low-density amorphous InGaZnO4 (5.24 g/cm³), Zn atom (bonded to 4 O; 3.33 Å from the defect) at interstitial H (charge -1; as H on metal; nearest metals In at 1.8 Å, In at 2.9 Å, Zn at 3.3 Å, In at 3.4 Å and Zn at 3.5 Å) by LAK on r2SCAN geometries (remark: such values missed their lab check; a learned potential made the glass; usually not the lowest form at this charge) => ⁶⁷Zn C_Q 20.5 MHz
NiAl in Pm-3m, step along [1-10] on the (110) surface, unreconstructed, one layer high, from the vicinal (3 3 -1) surface with terraces 8.6 Å wide, lowest-energy edge termination in PBEsol at midway chemical potentials, whose least coordinated atom is Al with 7 neighbours, with 0.5 more Al atoms per period than the crystal and its terraces would have by RPBE on rescaled PBEsol geometries (remark: the same calculation in r2SCAN+rVV10 missed its lab check) => ledge energy per edge period with μ at the mean of its pure-element bounds 485 meV, E_step per unit length (μ midway between the pure-element limits) 117.7 meV/Å, E_step per period (Ni-rich, μ_Ni = μ of pure Ni) 807 meV, E_step per period (Al-rich, μ_Al = μ of pure Al) 163 meV
amorphous In2O3, In atom (bonded to 5 O; 2.84 Å from the defect) at interstitial H (charge -1; as a hydroxyl; nearest metals In at 2.6 Å, In at 2.7 Å, In at 2.7 Å, In at 2.8 Å and In at 2.9 Å) by LAK on r2SCAN geometries (remark: such values missed their lab check, which had only other elements; a learned potential made the glass; it may ionize in a larger cell; metals trap two of the electrons, and in HSE06 such forms are almost never as stable as charge +1) => ¹¹⁵In C_Q 164 MHz
AbA/CaC/AbA/BcB-stacked 4-layer MoSe2, stacking notation starts at the bottom, capitals mark anions by LDA (remark: not checked against measurements) => valence-band maximum (VBM) vs. vacuum above the slab -5.269 eV, energy of the conduction band bottom with the top-side vacuum level set to zero -4.420 eV
t-BaTiO3 with V_O at the 180° DW on (100), coherently strained on SrTiO3, defect in the +2 charge state at (0.5, 0.5, 0) of the non-polar reference cell, areal defect density on the wall 1/65 Å⁻² by HSE06 on r2SCAN+rVV10 geometries (remark: not checked against measurements; the defect partly reverses its neighbours; uncorrected for its images' field, which can attract the wall) => defect-to-DW binding energy (positive means attraction) 0.035 eV, magnitude of the energy change of the defect from one domain to the other 0.001 eV
gas-phase dissociative ionization e⁻ + Si(OH)(OEt) → Si(OH) + OEt⁺ (rearranged) + 2 e⁻ by B2GP-PLYP-D3(BJ)//ωB97X-D3(BJ) (remark: not checked against measurements) => thermochemical reaction threshold ΔE(0 K) 11.09 eV
gas-phase dissociative ionization e⁻ + BMe2(OMe) → BMe(OMe) + CH3⁺ + 2 e⁻ by ωB97M-V//ωB97X-D3(BJ) (remark: not checked against measurements) => thermochemical reaction threshold ΔE(0 K) 14.17 eV
zinc-blende GeSi in F-43m, Re_Ge, ordered host, defect in charge state -1 by r2SCAN => radial distance R of the 4 nearest Si atoms from Re 2.34 Å, Re–Si bond-stretching stiffness for each of the 4 Si atoms closest to Re 12.3 eV/Å²
aqueous Zr–N bond scission via acid hydrolysis with H3O⁺ in a ZrF3-NHZr(OH)3 cluster representing the oxidized surface of zirconium nitride, 1 M etchant, +3 explicit H2O, hydrolytic cleavage by ωB97M-V/C-PCM//B3LYP-D4 (remark: this method missed its lab check; includes the metal's uptake of water; the metal may hold too few waters; forms with a further bridge, which can be much lower, were left out) => reactant-complex free energy at 25 °C, referenced to the free reactants -182.4 kJ mol⁻¹, free energy barrier to Zr–N bond breaking measured from the isolated reactants at 25 °C -126.7 kJ mol⁻¹, Gibbs free energy of the product complex relative to the separated reactants at 25 °C -262.0 kJ mol⁻¹
amorphous SiO2 with 4.1 Si-CH3 per nm², Si atom (in a molecule with no bond to the surface; bonded to 3 O and C) of intact adsorbed Si(nPr)(OMe)3, coverage 0.69 per nm² by HSE06 ΔSCF on r2SCAN+rVV10 geometries (remark: not checked against measurements; one small patch, and a learned potential made the glass) => core-level Si 2p3/2 binding-energy shift (relative to Si bonded to 3 O and C in gaseous Si(nPr)(OMe)3) -0.70 eV
HF pathway for Si–O cleavage of the SiO_xN_y model cluster Si(NHSiH3)2(OH)-OSiH3 in water, explicit solvation by 3 further H2O, 1 mol dm⁻³ etchant, by an associative mechanism by ωB97M-V/C-PCM//B3LYP-D4 (remark: this method missed its lab check; the change with temperature is unreliable) => decadic logarithm of the Eyring–Polanyi rate per bond in s⁻¹ at 80 °C with etchant at 1 mol dm⁻³ 2.1
free-standing (110) slab of polar orthorhombic (Pca21) ZrO2 with 8 cation layers, polar c axis, 2×1 supercell, clean surfaces by r2SCAN+rVV10 (remark: this method missed its lab check) => relative change in interlayer spacing from the bulk value for cation layers 1 and 2 (layer 1 at the surface, mean of the two faces) -17.3 %, relative change in interlayer spacing from the bulk value for cation layers 2 and 3 (layer 1 at the surface, mean of the two faces) 8.0 %, relative change in interlayer spacing from the bulk value for cation layers 3 and 4 (layer 1 at the surface, mean of the two faces) -5.7 %, relative change in interlayer spacing from the bulk value for cation layers 4 and 5 (layer 1 at the surface, mean of the two faces) 3.5 %
sodium–zirconium neutral-atom pair in isolation, lowest state found, referenced to the free atoms by scalar-relativistic LDA (remark: not checked against measurements) => interaction energy ΔE_int at 0.2 Å 8337.6 eV, interaction energy ΔE_int at 0.25 Å 5193.5 eV, interaction energy ΔE_int at 0.3 Å 3384.3 eV, interaction energy ΔE_int at 0.35 Å 2307.6 eV, interaction energy ΔE_int at 0.4 Å 1641.3 eV, interaction energy ΔE_int at 0.45 Å 1207.6 eV
TiN(111) slab capped by a complete O plane in place of the next N plane, with one O–H bond per three capping O atoms, C atom (bonded to 3 H and Ga; one of 3 alike) of intact adsorbed GaMe3, coverage 1.08 × 10¹⁴ cm⁻² by r2SCAN+rVV10 (remark: an idealized termination) => min. C-H bond distance 1.09 Å, length of the longest carbon–hydrogen bond 1.10 Å, d(C–Ga) 1.99 Å, height h above the top non-H atom of the adsorbate-free slab 2.7 Å
V_O defect in amorphous In-Zn oxide, In/Zn = 1/2, simulation cell of 156 atoms, sample ID 5 by HSE06 (relaxed in HSE06) + transition-state theory with r2SCAN prefactors (remark: a learned potential made the glass; not checked against measurements; the highest saddle's energy is only estimated) => log10 D_eff [cm²/s] (T = 100 °C, EF = CBM, trapping at q = 0) -15.5, log10 D_eff [cm²/s] (T = 200 °C, EF = CBM, trapping at q = 0) -12.6, log10 D_eff [cm²/s] (T = 300 °C, EF = CBM, trapping at q = 0) -10.6, log10 D_eff [cm²/s] (T = 400 °C, EF = CBM, trapping at q = 0) -9.3
4H-silicon carbide, Be_C, k configuration on the C sublattice, M(q = -1) = 1 μ_B, M(q = -2) = 0 μ_B by HISS (remark: the same atoms are lower as another defect; such values missed their lab check) => vertical PL energy, conduction band electron captured by the defect at q = -1 0.66 eV, vertical photoionization energy for electron emission from charge state -2 1.57 eV, vertical emission energy for recombination of a valence band hole with the defect in charge state -2 2.11 eV, vertical photoionization energy for hole emission from charge state -1 3.03 eV
cyclo-CCCH(O)CHCH_ads at the Ru(10-11) surface by rev-vdW-DF2 (remark: this method missed its lab check) => formation energy w.r.t. H2O(g) + CH4(g) + H2(g) 5.35 eV
inward migration of Cl at the NiSi2(111) surface with Si termination, Cl areal density 2.0 nm⁻², initial state: most stable surface site, final state: most stable subsurface site no deeper than 2.58 Å by rev-vdW-DF2 (remark: not checked against measurements; a lower route may have been missed; the saddle leads to a state with a displaced host atom) => zero-point-exclusive overall barrier height 5.69 eV
cleavage of hydrogen from surface-bound NH2, with NH and H both staying adsorbed, on Al3Ti(110) terminated by aluminum by harmonic transition-state theory on rev-vdW-DF2 (remark: this method missed its lab check on barriers) => decadic logarithm of the forward rate coefficient in s⁻¹ at 200 °C 5.4, decadic logarithm of the forward rate coefficient in s⁻¹ at 300 °C 6.8, decadic logarithm of the forward rate coefficient in s⁻¹ at 400 °C 7.7, log10 of the site-normalized backward rate constant in s⁻¹ at unit coverages, 300 °C 4.3
orthorhombic TiSi2 (titanium disilicide) in Fddd, Mg_Si by r2SCAN (remark: not checked against measurements) => defect formation energy of dissolved Mg, chemical potentials fixed by bulk Mg and bulk Si 1.60 eV
GaN (P63mc) with Be on 2.78% of the Ga sites (1.2×10²¹ cm⁻³), periodic array of neutral dopants, at the undoped r2SCAN lattice, no spin-orbit coupling by HSE06 on r2SCAN geometries (remark: not checked against measurements) => p/NA 1, calculated undoped host band gap 3.199 eV
silicon-I, Ag_Si, charge 0, spin 1/2, about Cs symmetry, nucleus: Si with 3 Si at 2.32 to 2.34 Å and 1 Ag at 2.45 Å, 4.0 Å from the atom with the most spin by HSE06 (remark: not the lowest state that a search found; not HSE06's ground state; may be spin-contaminated; sensitive to the k-mesh) => spin-up minus spin-down electron count in the atom's Voronoi cell 0.222 electrons, integrated s spin density inside the atomic PAW sphere 0.013 electrons, net p-electron spin within the atom's projector augmented-wave sphere 0.087 electrons, d-orbital spin population in the atom's PAW sphere 0.001 electrons
aluminum–germanium neutral-atom pair in isolation, most stable electronic state found by scalar-relativistic r2SCAN => energy separation of the two lowest-lying electronic configurations found at an internuclear distance of 0.2 Å 0.65 eV, energy separation of the two lowest-lying electronic configurations found at an internuclear distance of 0.35 Å 0.92 eV, energy separation of the two lowest-lying electronic configurations found at an internuclear distance of 0.9 Å 0.87 eV, energy separation of the two lowest-lying electronic configurations found at an internuclear distance of 1 Å 0.53 eV, energy separation of the two lowest-lying electronic configurations found at an internuclear distance of 1.1 Å 0.23 eV, energy separation of the two lowest-lying electronic configurations found at an internuclear distance of 1.2 Å 0.09 eV
amorphous 1:4:1 indium-gallium-zinc oxide, nearest metal to an H on metal at interstitial H (charge -1) by HSE06 ΔSCF on r2SCAN geometries (remark: not checked against measurements; a learned potential made the glass; some sites include a lasting rearrangement of the glass; most sites probably have a lower form) => 1σ spread of the Ga 2p core-level binding-energy shift over 6 sites where that atom is Ga 0.19 eV